First-principles data

MgHg4SeTe4 (Imm2, #44) / r2SCAN / atomic volume: 34 Å^3/atom